Calculations on Rh substituting for Si in 4H-silicon carbide (h configuration on the Si sublattice, M(q = 0) = 1 μ_B, M(q = -1) = 2 μ_B) with r2SCAN (remark: from an extrapolated curve; such barriers missed their lab check, and real ones can be far lower) yield a classical barrier for electron capture at charge state 0 (configuration-coordinate diagram) of 0.21 eV and a hole capture barrier E_b (classical, CCD, initial charge state q = -1) of 2.31 eV. Calculations on the gas-phase ligand-exchange reaction WOCl₄ + Si₂H₆ → WH(O)Cl₃ + SiH₃SiH₂Cl with transition-state theory with Eckart tunneling on ωB97M-V//ωB97X-D3(BJ) (remark: not checked against measurements; part of the path wasn't followed, so the barrier may be higher) yield a log10 k at 100 °C (high-pressure limit, k in cm³ molecule⁻¹ s⁻¹) of -25.2, a log10 k at 200 °C (high-pressure limit, k in cm³ molecule⁻¹ s⁻¹) of -22.9, a log10 k at 300 °C (high-pressure limit, k in cm³ molecule⁻¹ s⁻¹) of -21.4 and a log10 k at 400 °C (high-pressure limit, k in cm³ molecule⁻¹ s⁻¹) of -20.3.